When Y₂MgMnC (space group P4/mmm) is calculated with r2SCAN, the formation enthalpy is -0.27 eV atom⁻¹.
We ran r2SCAN+rVV10 on Y₆Te₂S (space group C2/m) and found that its calculated band gap Eg is 0.00 eV.